Simulation summary

r²SCAN run on V16Zn5Ga3C6 (P-6m2) finished: ρ = 6.39 g cm⁻³, cohesion energy = 4.88 eV per atom, D(EF) = 0.655 per eV per atom
HSE06+SOC run on junction between GaAsSb (Sb fraction 0.9375) and InGaAs (In fraction 0.5), (110) orientation, at the in-plane lattice constant of InP finished: CBO (In0.5Ga0.5As − GaAs0.0625Sb0.9375) = -0.629 eV, VBO (GaAs0.0625Sb0.9375 − In0.5Ga0.5As) = 0.845 eV, computed Eg(GaAs0.0625Sb0.9375) = 0.428 eV, computed Eg(In0.5Ga0.5As) = 0.644 eV
a dielectric-dependent hybrid+SOC run on β-Al0.25In0.25Ga1.5O3/β-Al1.5Ga0.5O3 on β-Al0.75Ga1.25O3(010) (remark: this method failed a lab check: barrier for holes) finished: VBO (β-Al0.25In0.25Ga1.5O3 − β-Al1.5Ga0.5O3) = 0.171 eV
HSE06+SOC run on GaAs0.5Sb0.5/In0.25Al0.75As on In0.315Ga0.685As(001) finished: CBO (In0.25Al0.75As − GaAs0.5Sb0.5) = 0.206 eV, VBO (GaAs0.5Sb0.5 − In0.25Al0.75As) = 0.890 eV, computed Eg(GaAs0.5Sb0.5) = 0.808 eV, computed Eg(In0.25Al0.75As) = 1.90 eV
r2SCAN+rVV10 with HSE06 band edges run on cubic ZnS(110)/PbSe(110) stack finished: VBO (ZnS − PbSe) = -1.21 eV, CBO (ZnS − PbSe) = 1.89 eV
r2SCAN+rVV10 run on SrCl2(110)/InSe(0001) [P63/mmc] junction finished: interface separation energy = 0.252 J m⁻², minimum interfacial distance = 3.33 angstrom, interface dipole potential step ΔV = -0.0756 eV
G0W0 with spin-orbit coupling run on Ca2BiScO6 (P21/c) finished: computed energy band gap = 4.31 eV
r2SCAN+rVV10 run on Nb2GaC(0001)/cubic GeTe(111) junction finished: minimum interfacial distance = 2.69 angstrom, interface dipole potential step ΔV = 0.607 eV
r2SCAN+rVV10 run on KBr(100)/AlInN2(010) [wurtzite (10-10)] junction finished: interface separation energy = 0.458 J m⁻², minimum interfacial distance = 2.93 angstrom, interface dipole potential step ΔV = -1.13 eV
r2SCAN+rVV10 run on Bi3Se4(0001)/rhombohedral Al2O3(0001) junction finished: minimum interfacial distance = 2.59 angstrom, interface dipole potential step ΔV = -1.21 eV
HSE06+SOC run on junction between SiGe (Ge fraction 0.8125) and Si, (001) orientation, at the in-plane lattice constant of Si finished: CBO (Si − Si0.1875Ge0.8125) = -0.298 eV, VBO (Si0.1875Ge0.8125 − Si) = 0.850 eV, computed Eg(Si0.1875Ge0.8125) = 0.571 eV, computed Eg(Si) = 1.12 eV
r2SCAN+rVV10 run on Pt(100)/GaSb(110) junction, lattice match 2 (remark: this method failed a lab check: work of separation) finished: interface separation energy = 3.22 J m⁻²
r²SCAN run on Eu on CdSe(0001) finished: interfacial energy γ = -3.94 J m⁻²
r2SCAN+rVV10 run on Mo(110)/MnAs(10-10) junction finished: interface separation energy = 3.07 J m⁻², minimum interfacial distance = 2.49 angstrom, work function of Mo minus that of MnAs = -0.231 eV
r2SCAN+rVV10 with HSE06 band edges run on P63mc PbI2(0001) [4H polytype] on R3m MoS2(0001) finished: VBO (PbI2 − MoS2) = -0.833 eV, CBO (PbI2 − MoS2) = -0.0454 eV
HSE06+SOC run on junction between Si and SiSn (Sn fraction 0.03125), (001) orientation, at the in-plane lattice constant of Si finished: CBO (Si0.96875Sn0.03125 − Si) = -0.0109 eV, VBO (Si − Si0.96875Sn0.03125) = -0.141 eV, computed Eg(Si) = 1.12 eV, computed Eg(Si0.96875Sn0.03125) = 0.971 eV